Computed values

Task: estimate the PBEsol result for Pt<sub>8</sub>Mg(110) surface [I4/mmm] (5.9 Å film).
Answer: surface energy per unit area 2.21 J m⁻²

Q: What does PBEsol give for ZnCoRhTa(110) surface [F-43m] (8.5 Å film)?
A: The surface energy per unit area is 2.21 J m⁻².

Task: estimate the SevenNet-0+D3(BJ) (machine-learned potential) result for AgLaSeTe(11-20) surface [R-3m] (11.8 Å film).
Answer: surface energy per unit area 0.67 J m⁻²

Task: estimate the HISS result for Si<sub>7</sub>C(100) surface [I-42m] (5.2 Å film) (remark: doubtful: it includes the strain energy of another functional's geometry).
Answer: surface energy per unit area 1.81 J m⁻²

Task: estimate the r²SCAN result for Al<sub>2</sub>Cu<sub>4</sub>Sr<sub>3</sub>(110) surface [C2/m] (16.0 Å film).
Answer: surface energy per unit area 0.97 J m⁻²

Task: estimate the LDA result for the (110) surface of BeGeN2 [I-42d] (8.9 Å film) (remark: doubtful: it includes the strain energy of another functional's geometry).
Answer: surface energy per unit area 2.51 J m⁻²

Task: estimate the r²SCAN result for Sn<sub>2</sub>NiMg(100) surface [Cmmm] (11.5 Å film).
Answer: surface energy per unit area 0.85 J m⁻²

Task: estimate the r2SCAN+D4 result for BeBaPH(11-20) surface [P3m1] (9.9 Å film).
Answer: surface energy per unit area 0.66 J m⁻²

Task: estimate the PET-OMat-S+D3(BJ) (machine-learned potential) result for the (010) facet of CsBr<sub>3</sub> (caesium tribromide) [Pnma] (13.1 Å film).
Answer: surface energy per unit area 0.13 J m⁻²

Task: estimate the HSE06 result for the (010) surface of Sr3Al2Ge2 [Immm] (7.2 Å film) (remark: doubtful: it includes the strain energy of another functional's geometry).
Answer: surface energy per unit area 0.88 J m⁻²

Q: What does LDA give for the (11-20) surface of GaAl3P3As [P3m1] (7.8 Å film) (remark: doubtful: it includes the strain energy of another functional's geometry)?
A: The surface energy per unit area is 0.91 J m⁻².

Task: estimate the HISS result for Al<sub>2</sub>In<sub>4</sub>Sr<sub>3</sub>(010) surface [C2/m] (7.3 Å film) (remark: doubtful: it includes the strain energy of another functional's geometry).
Answer: surface energy per unit area 0.80 J m⁻²

Task: estimate the r2SCAN+D3(BJ) result for GaZn<sub>2</sub>Rh(0001) surface [P6<sub>3</sub>/mmc] (15.8 Å film).
Answer: surface energy per unit area 1.47 J m⁻²

Q: What does r²SCAN give for Sn<sub>4</sub>AuNi(001) surface [P2<sub>1</sub>/c] (9.9 Å film)?
A: The surface energy per unit area is 0.40 J m⁻².

Q: What does SevenNet-l3i5 (machine-learned potential) give for Ni<sub>5</sub>Ti(010) surface [Cmmm] (5.3 Å film)?
A: The surface energy per unit area is 1.83 J m⁻².

Task: estimate the LDA result for L12 Pd<sub>3</sub>Y(111) surface [Pm-3m] (11.7 Å film) (remark: doubtful: it includes the strain energy of another functional's geometry).
Answer: surface energy per unit area 1.75 J m⁻²

Q: What does PBEsol give for Al<sub>2</sub>NiSr(001) surface [Cmcm] (10.7 Å film)?
A: The surface energy per unit area is 1.31 J m⁻².

Task: estimate the PBEsol+D3(BJ) result for Bi<sub>2</sub>MgO<sub>6</sub>(001) surface [P4<sub>2</sub>/mnm] (19.6 Å film).
Answer: surface energy per unit area 2.04 J m⁻²

Task: estimate the PET-OMAD-S (machine-learned potential) result for SnGaHf<sub>4</sub>N<sub>2</sub>(11-20) surface [P-6m2] (4.8 Å film).
Answer: surface energy per unit area 1.79 J m⁻²

Q: What does r2SCAN+SOC give for IrKSe<sub>2</sub>(11-20) surface [R-3m] (9.7 Å film) (remark: doubtful: it includes the strain energy of another functional's geometry)?
A: The surface energy per unit area is 0.81 J m⁻².

Task: estimate the PET-OMAD-S (machine-learned potential) result for Cu<sub>2</sub>Nb(11-20) surface [P6/mmm] (4.2 Å film).
Answer: surface energy per unit area 1.91 J m⁻²

Q: What does LDA give for the (001) facet of Fe (elemental iron) [Fm-3m] (3.4 Å film) (remark: doubtful: it includes the strain energy of another functional's geometry)?
A: The surface energy per unit area is 3.62 J m⁻².
Measurements on Fe (δ, Im-3m) find a mean surface energy of 1.91 J/m² (at melting point, in argon, zero creep).

Task: estimate the HSE06 result for the (001) surface of TaRh2 [Cmcm] (7.8 Å film) (remark: doubtful: it includes the strain energy of another functional's geometry).
Answer: surface energy per unit area 2.70 J m⁻²

Q: What does r2SCAN+SOC give for Pt<sub>2</sub>RhB(100) surface [Pmmn] (4.2 Å film) (remark: doubtful: it includes the strain energy of another functional's geometry)?
A: The surface energy per unit area is 2.29 J m⁻².